First-principles data

r²SCAN predicts that Co2Sn3Pb (space group Fmm2) (at 4 GPa) has an electronic DOS in a window of about ±0.2 eV centered on the Fermi energy of 0.464 states/eV per atom.